Simulation summary

1. low-density amorphous InGaZnO4 (5.24 g/cm³), O atom (bonded to 2 In and 1 Zn; 3.92 Å from the defect) at an O vacancy holding one H (charge +1; as H on metal; the missing O was bonded to 2 In, 1 Ga and 1 Zn; nearest metals Ga at 1.8 Å, Zn at 2.0 Å, In at 2.5 Å, In at 3.1 Å and In at 3.7 Å): r2SCAN meta-GGA (remark: such values missed their lab check; a learned potential made the glass) ¹⁷O QCC (C_Q) 5.09 MHz, quadrupolar asymmetry 0.65